Computed values

- K3Mg2NaO8Si2 [Pc]: r2SCAN+rVV10 heat of formation -2.71 eV per atom
- KBaIn2Nb4O12 [R-3m], (11-26) surface: r2SCAN meta-GGA surface energy 0.71 J/m²
- NaPbPd3Tl4(0001) [P6/mmm]: r2SCAN meta-GGA surface energy 0.25 J/m²
- B4SSc3 [R-3m]: r2SCAN meta-GGA bulk modulus K 165 GPa
- CdRb2Se4Zn2 [Ibam]: r2SCAN with the gap of HSE06, with independent particles thin-film extinction coefficient (k) at λ = 193 nm 1.63, film refractive index at 193 nm 2.18
- HO2Sc [R-3m]: r2SCAN meta-GGA calculated smallest direct gap 4.91 eV
- As2BaCuO7 [P2_1/c]: r2SCAN+U bulk modulus K 58 GPa
- PbS2Sn [P2_1/c], temperature: 600, bands: hse06, carriers: electrons, doping: 19: perturbation theory (r2SCAN) clamped-ion permittivity ε∞ used for AMSET transport calculations 11.8
- PPbSSb [R3m]: r2SCAN meta-GGA bulk modulus K 37 GPa
- K3SbSe3 [P2_13], temperature: 600, bands: hse06, doping: 21: Boltzmann transport with scattering in proportion to the density of states (r2SCAN's bands fitted to HSE06's, with spin-orbit coupling) Seebeck coefficient α with DOS-proportional scattering at an n-type doping level of 10²¹ cm⁻³ and 600 K -242 μV/K, p-type Seebeck coefficient S (p = 10²¹ cm⁻³, T = 600 K, τ⁻¹ ∝ DOS) 214 μV/K
- RhSe3Sm [Pnma]: r2SCAN meta-GGA theoretical density 7.65 g cm⁻³, ΔE vs. competing phases 18 meV/atom
- LaSbTe3 [Pnma]: rev-vdW-DF2 theoretical density 6.69 g cm⁻³, ΔE vs. competing phases 75 meV/atom